Computed values

formula  space group  case  observed  theory  remark  result
Y4N2S2Se  C2/m  (010) surface, 7.6 Å film  -  HSE06 hybrid DFT  -  calculated minimum direct band gap 2.625 eV
Rb4CdP2  R-3m  -  -  r2SCAN+D3(BJ)  -  average electron effective mass 0.28 m_0
Ba2NiF6  P-3m1  -  Ba2NiF6 (tetragonal, I4/mmm): ordered moment 1.9 μB (for Ni, 4.2 K)  r2SCAN+rVV10  -  largest local magnetic moment (spin contribution) 1.743 μB
orthorhombic Ru2AgCu3  Amm2  (010) slab, 7.5 Å film  -  HISS  doubtful: it includes the strain energy of another functional's geometry  surface energy γ 1.29 J m-2
tetragonal CeS2  P4/nmm  selenium substituting for sulfur (Se_S) (8-fold site), 1 in 16  -  HSE06 hybrid DFT  -  largest local magnetic moment (spin contribution) 0.914 μB
trigonal BaIrGaO6  P312  -  -  GGA-PBEsol  -  density of states within about 0.2 eV of the Fermi energy 0.718 states/eV per atom; G_H 30.46 GPa; VRH-averaged elastic modulus E 81.91 GPa; elastic stiffness constant C11 176.4 GPa; elastic stiffness constant C12 98.58 GPa; elastic stiffness constant C13 54.11 GPa
tetragonal CsAgO  I4/mmm  neutral oxygen interstitial (O_i), 36-atom cell  -  r2SCAN meta-GGA  -  maximum host-atom displacement 0.140 Å
tetragonal MgCu2SiTe4  I-42m  -  -  DD-r2SCANH+SOC  -  calculated maximum gap around the Fermi energy 1.416 eV; calculated occupied-unoccupied gap 1.416 eV